Y2Au2GeSi (P3m1)
functional: r2SCAN meta-GGA
elastic constant C11: 202 GPa
elastic constant C12: 87.9 GPa
elastic constant C13: 78.7 GPa
elastic constant C33: 87.3 GPa
elastic constant C44: 56.6 GPa
elastic constant C14: 3.5 GPa

Pd21Ge8 (I41/a)
functional: r2SCAN meta-GGA
elastic constant C16: 12.4 GPa

half-Heusler FeTiTe
functional: r2SCAN meta-GGA
elastic constant C11: 301 GPa
elastic constant C12: 85.3 GPa
elastic constant C44: 69.7 GPa

C5H4N2O5Pb (P21/c)
functional: r²SCAN+rVV10
elastic constant C11: 68.5 GPa
elastic constant C12: 54.2 GPa
elastic constant C13: 27.4 GPa
elastic constant C22: 118 GPa
elastic constant C23: 20.6 GPa
elastic constant C33: 41.1 GPa

Pd2Pt5Al (I4/mmm)
functional: r2SCAN meta-GGA
elastic constant C11: 299 GPa
elastic constant C12: 209 GPa
elastic constant C13: 195 GPa
elastic constant C33: 308 GPa
elastic constant C44: 92.0 GPa
elastic constant C66: 92.7 GPa

Sr3CrTa2O9 (P-3m1)
functional: r²SCAN+U
elastic constant C11: 318 GPa
elastic constant C12: 111 GPa
elastic constant C13: 128 GPa
elastic constant C33: 305 GPa
elastic constant C44: 120 GPa
elastic constant C14: -21.9 GPa

MnCoZn2 (I4/mmm)
functional: r2SCAN meta-GGA
remark: elastically unstable
elastic constant C11: 140 GPa
elastic constant C12: 174 GPa
elastic constant C13: 92.2 GPa
elastic constant C33: 186 GPa
elastic constant C44: 93.5 GPa
elastic constant C66: 125 GPa

C4H14Br4N2Sn (P21/c)
functional: r²SCAN+rVV10
elastic constant C11: 27.1 GPa
elastic constant C12: 10.1 GPa
elastic constant C13: 4.9 GPa
elastic constant C22: 14.9 GPa
elastic constant C23: 6.7 GPa
elastic constant C33: 25.1 GPa

SrMg2Au2Zn2 (R-3m)
functional: r2SCAN meta-GGA
elastic constant C11: 123 GPa
elastic constant C12: 60.2 GPa
elastic constant C13: 30.9 GPa
elastic constant C33: 72.3 GPa
elastic constant C44: 15.7 GPa
elastic constant C14: 1.4 GPa

Ca2AlTiSi2O9F (P1)
functional: r2SCAN meta-GGA
elastic constant C44: 82.9 GPa
elastic constant C55: 67.3 GPa
elastic constant C66: 95.2 GPa
elastic constant C14: -1.3 GPa
elastic constant C15: 37.7 GPa
elastic constant C16: -37.3 GPa

Ti2IrPd2PtAl2 (P-4m2)
functional: r2SCAN meta-GGA
elastic constant C11: 279 GPa
elastic constant C12: 127 GPa
elastic constant C13: 196 GPa
elastic constant C33: 200 GPa
elastic constant C44: 66.4 GPa
elastic constant C66: 1.6 GPa

Ho2CoGa8 (P4/mmm)
functional: r2SCAN meta-GGA
elastic constant C11: 171 GPa
elastic constant C12: 44.9 GPa
elastic constant C13: 48.3 GPa
elastic constant C33: 168 GPa
elastic constant C44: 49.2 GPa
elastic constant C66: 48.6 GPa

CuNiRhS4 (Imma)
functional: r2SCAN meta-GGA
elastic constant C44: 49.7 GPa
elastic constant C55: 49.1 GPa
elastic constant C66: 42.4 GPa

Mg3RhGa (Cmcm)
functional: r2SCAN meta-GGA
elastic constant C44: 30.2 GPa
elastic constant C55: 52.4 GPa
elastic constant C66: 44.1 GPa

Y3Ag4Zn2 (Amm2)
functional: r2SCAN meta-GGA
elastic constant C44: 25.0 GPa
elastic constant C55: 33.3 GPa
elastic constant C66: 30.7 GPa

CuPSe4 (C2/c)
functional: r²SCAN+rVV10
elastic constant C11: 88.8 GPa
elastic constant C12: 9.6 GPa
elastic constant C13: 20.6 GPa
elastic constant C22: 14.2 GPa
elastic constant C23: 9.1 GPa
elastic constant C33: 20.2 GPa

Hf2Pt2GaBi (I-42d)
functional: r2SCAN meta-GGA
elastic constant C11: 206 GPa
elastic constant C12: 112 GPa
elastic constant C13: 109 GPa
elastic constant C33: 207 GPa
elastic constant C44: 70.4 GPa
elastic constant C66: 70.3 GPa

zinc tetracyanoplatinate (P42/mcm)
functional: r2SCAN meta-GGA
elastic constant C11: 51.2 GPa
elastic constant C12: 51.2 GPa
elastic constant C13: 73.7 GPa
elastic constant C33: 128 GPa
elastic constant C44: -0.1 GPa
elastic constant C66: 9.2 GPa

ScPSe2S2 (P-1)
functional: r²SCAN+rVV10
elastic constant C44: 7.9 GPa
elastic constant C55: 10.7 GPa
elastic constant C66: 20.0 GPa
elastic constant C14: 1.8 GPa
elastic constant C15: -4.6 GPa
elastic constant C16: -18.3 GPa

barium metavanadate (P21/c)
functional: r2SCAN meta-GGA
elastic constant C44: 55.3 GPa
elastic constant C55: 27.1 GPa
elastic constant C66: 65.0 GPa
elastic constant C15: 8.2 GPa
elastic constant C25: -11.0 GPa
elastic constant C35: -10.9 GPa

Tl4S3 (P21/c)
functional: r²SCAN+rVV10
elastic constant C11: 32.2 GPa
elastic constant C12: 21.7 GPa
elastic constant C13: 21.5 GPa
elastic constant C22: 55.3 GPa
elastic constant C23: 16.2 GPa
elastic constant C33: 51.0 GPa

SrZnIn2 (Cmcm)
functional: r2SCAN meta-GGA
elastic constant C44: 34.9 GPa
elastic constant C55: 27.9 GPa
elastic constant C66: 27.4 GPa

CaLa5S6 (C2/m)
functional: r²SCAN+rVV10
elastic constant C46: 28.9 GPa

Zr3TaAl2C2 (P3m1)
functional: r2SCAN meta-GGA
elastic constant C11: 286 GPa
elastic constant C12: 63.6 GPa
elastic constant C13: 91.8 GPa
elastic constant C33: 253 GPa
elastic constant C44: 113 GPa
elastic constant C14: 0.7 GPa